crystal	symmetry	case	method	remark	result
silica	P3121	cleavage on the (01-11) plane, α-quartz structure, cut between atomic planes 0.94 Å apart, with O outermost on both sides	r2SCAN+rVV10 on r2SCAN geometries	not checked against measurements; the slab may have begun to change phase, so it may depend on the thickness; the clean faces are a reconstruction, which may need heat to form; may depend on the slab's thickness; the indices depend on the axes' setting, which may be turned 180° about c from the usual one	relaxed cleavage energy (sum over both faces, 1×1 cell) 2.56 J/m^2
otherwise clean adatom-terminated Ge(111)(2×2)	-	reaction I* + H* → HI(g) (recombinative desorption) at an adatom and the nearest rest atom (Ge-I and Ge-H), 1.66 nm² cell	RPBE//r2SCAN+rVV10	not checked against measurements	ΔE to the non-interacting products (reaction energy) 1.24 eV
SiH3N(CH3)2(ads) → N(CH3)2(ads) + SiH3(ads) on Si-terminated TiSi2(111) (C54 phase) precovered with 13.2×10¹⁴ F atoms/cm²	-	1.36 nm² cell	RPBE//rev-vdW-DF2	the surface itself rearranges; the layer rearranges into a lower form than its reference; it may split as it lands; the layer has a lower arrangement that the search missed; the barrier may be too high, as the path starts above the reactants' lowest state; counts from the reactant's rearranged layer; the top may be too high, as its layer is in a higher form than the reactant's; the search may have missed a lower arrangement of the layer; may include a further rebuilding of the surface; the layer is metastable	activation energy from the adsorbed reactant 2.16 eV
Si0.5Ge0.5(100)-(2×1) with one H on each dimer atom, then O added at 13.1 per nm²	-	recoil ejection of SiO2(OH)2 from the surface, kick along the outward normal to the group SiO2(OH)2 as a whole with ligands that it shared with its neighbours, which has 1 O-Ge and 1 O-Si bonds to the surface and whose Si lies 1.80 Å below the highest atom, 1.22 nm² cell at 0 K	r2SCAN molecular dynamics	not checked against measurements; may be off, as the trajectory didn't conserve energy well	estimated outward kinetic energy of the ejected SiO(OH)2 after a recoil of 12.43 eV 0.10 eV
the reaction AlCl3* → AlCl2* + Cl* on Al-terminated Al3Ta(110) precovered with 8.6 CH3 per nm²	-	1.4 nm² cell	RPBE//rev-vdW-DF2	an adsorbed state may be short-lived; the layer has a lower arrangement that the search missed; no saddle was found on the path	proposed-path barrier height above the adsorbed initial state 3.10 eV
O out-diffusion at the stepped Rh(211) surface	-	the most weakly bound atom of an adsorbed layer of 5.6 O atoms/nm² (4 per cell), with the others left on the surface, from its most stable site 2.15 to 4.3 Å deep to that up to 2.15 Å deep	r2SCAN+rVV10 + harmonic transition-state theory on rescaled rev-vdW-DF2 geometries and vibrations	not checked against measurements; the slab may have a lower magnetic state	decadic logarithm of the 200 °C rate coefficient in s⁻¹ 0.7; decadic logarithm of the 300 °C rate coefficient in s⁻¹ 2.9; decadic logarithm of the 400 °C rate coefficient in s⁻¹ 4.4
hydrolysis of the Ge–Si bond in the SiGe cluster model Ge(SiH3)(OH)F-SiH3 by H2O in aqueous solution	-	3 further explicit waters, in pure water, associative path	LC-ωPBE-D3(BJ)/SMD//B3LYP-D4	this method missed its lab check; ωB97M-V's barriers for Ge and SiGe are far above those from measured etch rates	Gibbs free energy barrier at 25 °C (largest rise from the reactants or any preceding minimum) 168.2 kJ/mol; log10 of the per-bond transition state theory rate in s⁻¹ at 25 °C in pure H2O -16.7
interstitial Ir in PSG, P/Si = 0.125	-	charge 0, mean over cells	PBEsol on r2SCAN geometries	not checked against measurements; the glass is a bond-switching model; a lower path may be missing	barrier to diffuse 10 Å from its lowest-energy site 2.65 eV
ZrO2:(Al,Cl) in the polar Pca2₁ phase, 6.25% cation-site Al and 3.12% anion-site Cl	-	stress-free, one quasi-random Zr30Al2O62Cl2 cell, single domain, axis 1 the long one and 3 along the polarization as counted from fluorite	r2SCAN+rVV10	not checked against measurements	C44 81 GPa; C55 61 GPa; C66 101 GPa
hafnium silicate	I41/amd	Al–Al complex (Al_Si–Al_Si), charge 0, C1 symmetry, atom: the defect's Al, with 4 O as neighbours	r²SCAN	-	largest principal self-force constant with all other atoms frozen 48.4 eV/Å²; second-largest eigenvalue of the single-atom Hessian (all other atoms frozen) 29.6 eV/Å²; minimum principal value of the onsite force-constant tensor Φii (all other atoms clamped) 16.8 eV/Å²
V_O near the a-HfO2/a-Al2O3 interface	-	4.1 Å into the amorphous Al2O3 from interface 1, at a site bonded to 3 Al	r²SCAN	one site in one model; a metastable level in HSE06; a nearby site is lower; a lower state of another sort isn't counted; not converged with the cell's size; a lower structure may be missing; the same calculation in HSE06 missed its lab check	defect level (+2/+1) above EV of a-HfO2 3.36 eV
Ru(10-10) slab, initially bare, with N surface coverage of 8.7 atoms per square nanometre	-	0.92 nm² cell	r2SCAN+rVV10	r2SCAN+rVV10's magnetism here may be an artefact	mean net atomic charge (Bader) of added N with 3 Ru neighbors -0.87 e; average N–Ru bond length of added N bonded to 3 Ru 1.922 Å